formula & symmetry & system & method & result \\
\hline
Ca2O & R-3m, No. 166 & - & LDA & density of electronic states g(E) within roughly 0.2 eV on either side of the Fermi level 0.642 states/eV per atom; ⟨v_F⟩ 2.402 10⁵ m/s \\
TaSi4C5 & P3m1, No. 156 & (0001) in-plane biaxial strain of +0.75% & GFN1-xTB (tight binding) & density of electronic states g(E) within roughly 0.2 eV on either side of the Fermi level 0.345 states/eV per atom; energy difference ΔE with respect to the unstrained lattice 1.553 meV per atom; mean in-plane stress (negative in compression) 2.991 GPa \\